Within HSE, B on Si's site next to interstitial F in alpha-quartz SiO2 in P3221 (charge -1, spin 1/2, about C1 symmetry, nucleus: O with 2 Si at 1.66 to 1.84 Å, part of the defect and with the most spin) is found to have a ¹⁷O hyperfine coupling (Axx + Ayy + Azz)/3 of -10.6 MHz, a ¹⁷O dipolar hyperfine coupling T (A∥ = a_iso + 2T) of -86.7 MHz, a net unpaired spin inside the atomic Voronoi polyhedron of 0.512 electrons, a net s-electron spin within the atom's projector augmented-wave sphere of 0.006 electrons and a l = 1 component of the spin population in the atom's PAW sphere of 0.442 electrons.

Dimethylbis(methylcyclopentadienyl)hafnium adsorbed on a full inhibitor layer of butanethiol (bound by BuSH + OH* → C4H9S* + H2O; 3.3 per nm²) on amorphous HfO₂ surface with an OH density of 6.7 nm⁻² (supercell area of 1.19 nm²) was studied in HSE06-D3(BJ)//r2SCAN+rVV10 (remark: not checked against measurements; one patch of a glass that a learned potential made), where its energy change on adsorption of the intact molecule (negative if bound) equals -0.85 eV.

the reaction Ru(C6H6)(chd)* → Ru(cyclo[CCHCHCHCHCH])(chd)* + H* on Ru(10-15) (chd: 1,3-cyclohexadiene) was studied in r2SCAN+rVV10//rev-vdW-DF2 (remark: this method puts whole depositions too far uphill), where its reaction energy E_rxn, non-interacting separate adsorbates equals -2.05 eV.

Within LC-ωPBE-D3(BJ)/SMD//B3LYP-D4, the aqueous cleavage of the Ti-O bond of TiF3-OTi(OH)3 (a cluster model of TiO2) by HF (3 further explicit waters, etchant at 1 mol/L, a path on which the metal first binds the new group) (remark: this method missed its lab check; no saddle was found, so a constrained structure stands in for it; includes the metal's uptake of water; the metal may hold too few waters; forms with a further bridge, which can be much lower, were left out) is found to have a free energy of the second transition state (Ti–O bond breaking) relative to the isolated reactants at 25 °C of -4.2 kJ mol⁻¹.